First-principles data

We ran r2SCAN ΔSCF on a Ga atom (neighbours O at 1.82, 1.86 and 1.91 Å; H at 1.57 Å; nearest metal Ga at 3.12 Å; 1.57 Å from the defect) at an O vacancy holding one H (charge +1; as H on metal; the missing O was bonded to 1 In, 1 Ga and 2 Zn; nearest metals Ga at 1.9 Å, Zn at 2.4 Å, Zn at 2.5 Å, In at 2.8 Å and Ga at 3.3 Å) in non-crystalline InGaZnO₄ formed by cooling at 270 kelvin per picosecond (remark: not checked against measurements; a learned potential made the glass; without the cell's charged background, about 0.2 eV higher per unit of positive charge) and found that its gallium 2p core-level binding energy minus its mean value in the film without defects is 0.06 eV. We ran PBEsol ΔSCF on r2SCAN geometries on phosphorus on the nitrogen site complexed with a nitrogen vacancy (PN–VN) in gallium(III) nitride (charge +1, atom: Ga with 2 N at 1.95 to 1.96 Å and 1 P at 2.22 Å, 1.7 Å from the defect) (remark: such values missed their lab check, which had only other elements) and found that its change in gallium 2p binding energy from its perfect-crystal value is 0.36 eV. When a Ga atom (neighbours O at 1.78, 1.83, 1.87 and 1.88 Å; nearest metal In at 3.01 Å) in amorphous In-Ga oxide (In:Ga = 3:1) (defect-free, quenched sample 4) is calculated with HSE06 ΔSCF on r2SCAN geometries (remark: not checked against measurements; a learned potential made the glass), the gallium 2p core-level binding energy minus its mean value in the film without defects is 0.05 eV. We ran LAK ΔSCF on r2SCAN geometries on a Ga atom (neighbours O at 1.82, 1.83, 1.91 and 1.94 Å; nearest metal Zn at 3.16 Å) in amorphous phase of In-Ga-Zn-O with 1:2:1 cation stoichiometry (defect-free, melt-quenched sample 4) (remark: not checked against measurements; a learned potential made the glass) and found that its gallium 2p core-level binding energy minus its mean value in the film without defects is 0.33 eV. We ran HSE06 ΔSCF on r2SCAN geometries on a Ga atom (with a share of the trapped electrons; neighbours O at 1.87, 1.87 and 1.88 Å; nearest metal Ga at 2.38 Å; 4.71 Å from the defect) at interstitial H (charge -1; as a hydroxyl; nearest metals Ga at 2.4 Å, Ga at 2.4 Å, Ga at 2.8 Å, Ga at 3.0 Å and Ga at 3.3 Å) in amorphous Ga2O3 (remark: not checked against measurements; a learned potential made the glass; metals trap two of the electrons, and in HSE06 such forms are almost never as stable as charge +1; includes a lasting rearrangement of the glass; without the cell's charged background, about 0.2 eV higher per unit of positive charge) and found that its gallium 2p core-level binding energy minus its mean value in the film without defects is -0.69 eV. We ran HSE06 ΔSCF on r2SCAN geometries on a Ga atom (neighbours O at 1.87, 1.89, 1.95 and 1.98 Å; H at 1.93 Å; nearest metal In at 3.03 Å; 1.93 Å from the defect) at an O vacancy holding one H (charge -1; as H on metal; the missing O was bonded to 3 In and 1 Ga; nearest metals In at 1.7 Å, Ga at 2.2 Å, In at 2.2 Å, Ga at 2.5 Å and Ga at 3.5 Å) in amorphous InGaO_x (In/Ga = 2/1) (remark: not checked against measurements; a learned potential made the glass; metals trap two of the electrons, and in HSE06 such forms are almost never as stable as charge +1; without the cell's charged background, about 0.2 eV higher per unit of positive charge) and found that its gallium 2p core-level binding energy minus its mean value in the film without defects is 0.20 eV. When a Ga atom (bonded to 4 O at 1.79 to 1.88 Å; 1.1 Å into the amorphous InGaZnO4 from the interface) in a stack of amorphous InGaZnO₄ with an amorphous HfO₂ overlayer is calculated with HSE06 ΔSCF (remark: atoms' shifts narrowly missed their lab check; one small model of the interface), the ΔEB(Ga 2p) referenced to the average line position inside the a-InGaZnO₄ layer is -0.23 eV. When a Ga atom (with a share of the trapped electrons; neighbours O at 1.88, 1.90 and 2.03 Å; nearest metal Zn at 2.47 Å; 1.57 Å from the defect) at an O vacancy holding one H (charge -1; as H on metal; the missing O was bonded to 1 Ga and 3 Zn; nearest metals Ga at 1.6 Å, Zn at 1.6 Å, Ga at 2.0 Å, Ga at 3.2 Å and Ga at 3.3 Å) in amorphous phase of In-Ga-Zn-O with 1:3:2 cation stoichiometry is calculated with LAK ΔSCF on r2SCAN geometries (remark: not checked against measurements; a learned potential made the glass; it may ionize in a larger cell; metals trap two of the electrons, and in HSE06 such forms are almost never as stable as charge +1; without the cell's charged background, about 0.2 eV higher per unit of positive charge), the gallium 2p core-level binding energy minus its mean value in the film without defects is -0.85 eV. We ran PBEsol ΔSCF on r2SCAN geometries on boron on the gallium site (BGa) in gallium(III) arsenide (charge 0, atom: Ga with 4 As at 2.45 to 2.49 Å, 3.9 Å from the defect) (remark: such values missed their lab check, which had only other elements; one k-point can split like atoms by about 0.3 eV) and found that its change in gallium 2p binding energy from its perfect-crystal value is 0.01 eV. When a Ga atom (with a share of the trapped electrons; neighbours O at 1.88, 1.90 and 1.96 Å; nearest metal In at 2.73 Å; 1.24 Å from the defect) at an O vacancy (charge 0; the missing O was bonded to 1 In and 2 Ga; nearest metals Ga at 1.2 Å, In at 1.9 Å, Ga at 2.1 Å, Ga at 3.3 Å and Zn at 3.4 Å) in amorphous In-Ga-Zn oxide (In:Ga:Zn = 2:1:2) is calculated with LAK ΔSCF on r2SCAN geometries (remark: not checked against measurements; a learned potential made the glass; it may ionize in a larger cell), the gallium 2p core-level binding energy minus its mean value in the film without defects is -0.96 eV. We ran LAK ΔSCF on r2SCAN geometries on a Ga atom (with a share of the trapped electrons; neighbours O at 1.84, 1.86 and 1.92 Å; nearest metal In at 2.59 Å; 2.91 Å from the defect) at an O vacancy holding one H (charge -1; as H on metal; the missing O was bonded to 3 Ga; nearest metals Ga at 1.8 Å, Ga at 2.0 Å, Ga at 2.3 Å, In at 2.8 Å and Ga at 2.9 Å) in amorphous phase of In-Ga-Zn-O with 1:4:1 cation stoichiometry (remark: not checked against measurements; a learned potential made the glass; metals trap two of the electrons, and in HSE06 such forms are almost never as stable as charge +1; includes a lasting rearrangement of the glass; without the cell's charged background, about 0.2 eV higher per unit of positive charge) and found that its gallium 2p core-level binding energy minus its mean value in the film without defects is -0.42 eV. When a Ga atom (neighbours O at 1.83, 1.87 and 1.88 Å; H at 1.59 Å; nearest metal In at 2.87 Å; 1.59 Å from the defect) at an O vacancy holding one H (charge +1; as H on metal; the missing O was bonded to 1 In and 2 Ga; nearest metals Ga at 1.9 Å, Ga at 2.0 Å, In at 2.3 Å, In at 3.3 Å and Ga at 3.5 Å) in amorphous InGaO_x (In/Ga = 1/2) is calculated with HSE06 ΔSCF on r2SCAN geometries (remark: not checked against measurements; a learned potential made the glass; without the cell's charged background, about 0.2 eV higher per unit of positive charge), the gallium 2p core-level binding energy minus its mean value in the film without defects is -0.02 eV. When a Ga atom (neighbours O at 1.80, 1.81, 1.82 and 1.96 Å; nearest metal Ga at 3.02 Å; 2.63 Å from the defect) at interstitial H (charge +1; as a hydroxyl; nearest metals Zn at 2.4 Å, In at 2.6 Å, Ga at 2.6 Å, In at 2.8 Å and In at 3.1 Å) in amorphous In-Ga-Zn oxide (In:Ga:Zn = 5:1:3) is calculated with r2SCAN ΔSCF (remark: not checked against measurements; a learned potential made the glass; without the cell's charged background, about 0.2 eV higher per unit of positive charge), the gallium 2p core-level binding energy minus its mean value in the film without defects is 0.11 eV. When a Ga atom (neighbours O at 1.94, 1.96, 1.99 and 1.99 Å; H at 1.60 Å; nearest metal Ga at 2.96 Å; 1.6 Å from the defect) at interstitial H (charge -1; as H on metal; nearest metals Ga at 1.6 Å, In at 2.5 Å, Ga at 3.0 Å, Ga at 3.2 Å and Ga at 3.5 Å) in amorphous In-Ga oxide (In:Ga = 1:5) is calculated with HSE06 ΔSCF on r2SCAN geometries (remark: not checked against measurements; a learned potential made the glass; usually not the lowest form at this charge; without the cell's charged background, about 0.2 eV higher per unit of positive charge), the gallium 2p core-level binding energy minus its mean value in the film without defects is -0.60 eV. We ran LAK ΔSCF on r2SCAN geometries on a metal with a share of the trapped electrons at an O vacancy holding one H (charge -1; with two electrons trapped on metals) in amorphous Ga-Zn oxide (Ga:Zn = 1:1) (remark: not checked against measurements; a learned potential made the glass; without the cell's charged background, about 0.2 eV higher per unit of positive charge; most sites are probably less stable than at charge +1) and found that its mean Ga 2p core-level binding-energy shift over 8 Ga sites (relative to the Ga mean in the defect-free film) is -0.68 eV, its lowest Ga 2p chemical shift from the mean gallium binding energy in the defect-free film (8 sites where the atom is gallium) is -1.18 eV, its XPS binding-energy shift of Ga 2p from the gallium average in the defect-free film (highest value among 8 sites where the probed atom is Ga) is -0.39 eV, its mean Zn 2p core-level binding-energy shift over 4 Zn sites (relative to the Zn mean in the defect-free film) is -0.05 eV, its lowest Zn 2p chemical shift from the mean zinc binding energy in the defect-free film (4 sites where the atom is zinc) is -0.55 eV and its XPS binding-energy shift of Zn 2p from the zinc average in the defect-free film (highest value among 4 sites where the probed atom is Zn) is 0.34 eV. We ran r2SCAN ΔSCF on a Ga atom (neighbours O at 1.84, 1.84, 1.86 and 1.90 Å; nearest metal Ga at 3.05 Å) in amorphous phase of In-Ga-Zn-O with 1:3:6 cation stoichiometry (defect-free, melt-quenched sample 3) (remark: not checked against measurements; a learned potential made the glass) and found that its gallium 2p core-level binding energy minus its mean value in the film without defects is -0.15 eV. When Si on In's site in CuAu-I ordered InGaAs2 (space group P-4m2) (In and Ga in alternate (001) planes (the real alloy is mostly random), charge +1, atom: Ga with 4 As at 2.46 to 2.55 Å, 4.1 Å from the defect) is calculated with PBEsol ΔSCF on r2SCAN geometries (remark: such values missed their lab check, which had only other elements; one k-point can split like atoms by about 0.3 eV), the change in gallium 2p binding energy from its perfect-crystal value is 0.24 eV. When gallium on the tin site complexed with tantalum on the tin site (GaSn–TaSn) in cassiterite (stannic oxide) (charge 0, atom: Ga with 6 O at 1.97 to 2.16 Å, part of the defect) is calculated with HSE06 ΔSCF on r2SCAN geometries (remark: such values missed their lab check, which had only other elements), the ΔEB(Ga 2p) relative to Ga_Sn (q = -1) is 0.75 eV. When a Ga atom (neighbours O at 1.84, 1.85, 1.89, 1.95 and 2.28 Å; nearest metal Ga at 2.90 Å; 2.37 Å from the defect) at interstitial H (charge +1; as a hydroxyl; nearest metals Ga at 2.4 Å, Zn at 2.5 Å, Zn at 2.5 Å, Ga at 2.7 Å and Ga at 2.8 Å) in amorphous GaZnO_x (Ga/Zn = 2/1) is calculated with r2SCAN ΔSCF (remark: not checked against measurements; a learned potential made the glass; without the cell's charged background, about 0.2 eV higher per unit of positive charge), the gallium 2p core-level binding energy minus its mean value in the film without defects is 0.67 eV.